DFT results

crystal	space group	theory	result
ZrAu5	P-62m	r2SCAN meta-GGA	stiffness matrix element C<sub>11</sub> 226 GPa; stiffness matrix element C<sub>12</sub> 140 GPa; stiffness matrix element C<sub>13</sub> 108 GPa; stiffness matrix element C<sub>33</sub> 204 GPa; stiffness matrix element C<sub>44</sub> 21.8 GPa
AgCuPd<sub>2</sub>F<sub>8</sub>	C2/m, no. 12	r2SCAN+U	Ag 4d PDOS at E<sub>F</sub> (states/eV/Ag atom) 0.95; Cu 3d PDOS at E<sub>F</sub> (states/eV/Cu atom) 0.015; Pd 4d PDOS at E<sub>F</sub> (states/eV/Pd atom) 1.58; F 2p PDOS at E<sub>F</sub> (states/eV/F atom) 0.16
TmCrCl6	C2	r2SCAN+U+rVV10	effective electron mass at 6° to the [101] direction 2.1 m_0; conduction-band effective mass along b 7.6 m_0; effective electron mass at 5° to the [10−1] direction 33 m_0
Ba<sub>6</sub>Sn<sub>2</sub>NS	Fm-3m, no. 225	r2SCAN+rVV10	per-atom electron population of the occupied Ba(5p) states 6.0; occupied Ba 5p band center relative to the Fermi level -13.47 eV; per-atom electron population of the occupied Sn(5s) states 1.8; occupied Sn 5s band center relative to the Fermi level -5.84 eV; per-atom electron population of the occupied Sn(5p) states 4.0; occupied Sn 5p band center relative to the Fermi level -0.41 eV